Simulation summary

compound & symmetry & case & functional & remark & result & observed \\
\hline
Ba$_2$CeSnO$_6$ & I4/m & - & r²SCAN & - & total magnetic moment per atom 0.00 Bohr magnetons per atom & - \\
CoMnF$_4$ & Cm & - & r²SCAN+U & - & volume 12.4 Å³/atom & - \\
Ag2TeS3 & Cc & - & HSE06 & - & calculated band-gap energy 1.98 eV & - \\
BaPo & P6$_3$/mmc & non-spin-polarized & r²SCAN & - & volume 57.4 Å³/atom & - \\
RaLu$_2$Se$_2$Br$_4$ & P2$_1$/m & - & HSE06 & - & calculated min. direct gap 2.78 eV & - \\
W$_2$Co$_3$Si & Cmcm & - & r²SCAN & the magnetic order is undecided & total magnetic moment per atom 0.00 Bohr magnetons per atom & - \\
Cu6TaNbS8 & F-43m & gap: HSE06, wavelength: 589, thickness: 500 & an independent-particle absorption spectrum (r²SCAN, shifted to HSE06's gap) & - & Abbe coefficient 9.8 & - \\
Ag$_2$MgTiS$_4$ & C2/m & - & r²SCAN & - & total magnetic moment per atom 0.00 Bohr magnetons per atom & - \\
CaLaNi$_2$C$_4$ & Amm2 & - & r²SCAN & - & elastic shear modulus 82 GPa; elastic modulus 203 GPa & - \\
TiSnF$_8$ & P2/c & - & r²SCAN+rVV10 & - & enthalpy of formation -3.13 eV atom⁻¹ & - \\
GdPtSn & F-43m & - & r²SCAN & - & bulk modulus B 99 GPa & - \\
NaBaBO$_3$ & C2/m & - & PBE0 & - & total magnetic moment per atom 0.00 Bohr magnetons per atom & - \\
KSb$_2$O$_3$Br & R3m & - & r²SCAN+rVV10 & - & calculated band-gap energy 3.35 eV & - \\
cesium rubidium tantalum sulfide (Cs₂RbTaS₄) & P2₁2₁2₁ & - & HSE06 & - & enthalpy of formation -1.43 eV atom⁻¹ & - \\
BaSmIr & Pbcm & - & PBEsol & - & mass per unit volume 8.96 g/cc; density of states at the Fermi level 0.63 per eV per atom & - \\
LiPuO$_3$ & P6$_3$/mmc & - & r²SCAN & - & largest site-resolved magnetic moment 2.94 Bohr magnetons; saturation magnetization 0.00 T; E(lowest non-FM order) − E(FM) -6.4 meV per magnetic atom & - \\
BeGeF$_4$ & R3 & - & HSE06+D3 & - & enthalpy of formation -2.69 eV atom⁻¹ & - \\
K3PO4 & I-42m & - & r²SCAN & - & enthalpy of formation -2.32 eV atom⁻¹ & K3PO4 (Pnma): formation enthalpy = -1950.2 kJ/mol (298.15 K) \\
Mg$_2$HgZnPo$_4$ & I$\bar{4}$ & - & r²SCAN+rVV10 & - & mass per unit volume 6.75 g/cc; decomposition energy (negative if stable) 26 meV atom⁻¹; energy of cohesion 2.40 eV atom⁻¹ & - \\
NiPtZn$_2$ & Pbcm & non-spin-polarized & r²SCAN+rVV10 & - & enthalpy of formation -0.32 eV atom⁻¹ & - \\
triclinic Pd$_{2}$I$_{5}$Br & P$\bar{1}$ & - & HSE06 & - & calculated min. direct gap 0.34 eV & - \\
Ti$_3$TaP$_4$ & R3m & - & r²SCAN & - & enthalpy of formation -1.21 eV atom⁻¹ & - \\
SrLaCoFeO6 & R3 & - & r²SCAN+U & - & enthalpy of formation -2.40 eV atom⁻¹ & - \\
SrCuF4 & R-3 & - & PBE & - & mass per unit volume 3.70 g/cc; energy of cohesion 4.30 eV atom⁻¹ & - \\